DFT results

[DFT (r2SCAN)] N dangling bond (backed by two Si) near the interface of Si3N4 on the polar faces of GaN, 1.8 Å into the amorphous Si3N4 from interface 2, the N face, (000-1), of GaN against Si3N4, total charge 0, reaction: among the atoms of N• + H2, a step that breaks N-H and N-H and forms N-H (remark: one path at one site in one model; not checked against measurements): reaction energy at infinite separation of reactants and products = 0.01 eV
[RPBE] dangling-bond center P2O≡In• near the interface between Al2O3 and an In-terminated InP(001) substrate, 0.4 Å into the InP from interface 2, the lower cation-terminated (001) face of InP against Al2O3, total charge 0, reaction: among the atoms of In• + HF, a step that breaks In-O, In-O, Al-O and O-H and forms In-O, In-O, In-O and O-H (remark: one path at one site in one model; not checked against measurements): reaction energy at infinite separation of reactants and products = 1.23 eV
[HISS] a Ge dangling bond (backed by three O) near the interface of GeO2 on Ge(001), 3.7 Å into the amorphous GeO2 from interface 2, total charge 0, reaction: Ge• + HCl → Ge-Cl + H (remark: one path at one site in one model; the released atom ends up bonded, not free; an end point may not be fully relaxed; not checked against measurements): reaction energy at infinite separation of reactants and products = 0.95 eV
[RPBE] dangling bond of N3≡Ga• type near the Si3N4 interface with both polar faces of Al0.25Ga0.75N, 0.6 Å into the Al0.25Ga0.75N from interface 1, the metal face, (0001), of Al0.25Ga0.75N against Si3N4, total charge 0, reaction: among the atoms of Ga• + HF, a step that breaks Al-H and N-H and forms H-H (remark: one path at one site in one model; a carrier stays in the bands, so the reacting atoms have another charge; not checked against measurements): reaction energy at infinite separation of reactants and products = 0.26 eV
[RPBE] an As dangling bond (backed by one As, one Ga and one In) near the interface of Al2O3 on As-terminated In0.5Ga0.5As(001), 1.4 Å into the In0.5Ga0.5As from interface 2, the lower As-terminated (001) face of In0.5Ga0.5As against Al2O3, total charge 0, reaction: As• + H2 → As-H + H (remark: one path at one site in one model; the released atom ends up bonded, not free; not checked against measurements): reaction energy at infinite separation of reactants and products = 1.93 eV
[LC-ωPBE] N dangling bond bonded to two Si, close to the interface of Si3N4 on (001) Si, 3.3 Å into the amorphous Si3N4 from interface 1, total charge 0, reaction: N• + H2 → N-H + H (remark: one path at one site in one model; the bonds that change differ from those named; an end point may not be fully relaxed; not checked against measurements): reaction energy at infinite separation of reactants and products = -0.11 eV
[LC-ωPBE] a Si dangling bond (backed by two N and one O) near the interface of Si2N2O on Si(001), 3.5 Å into the amorphous Si2N2O from interface 1, total charge 0, reaction: Si• + HCl → Si-Cl + H (remark: one path at one site in one model; an end point may not be fully relaxed; not checked against measurements): reaction energy at infinite separation of reactants and products = 0.86 eV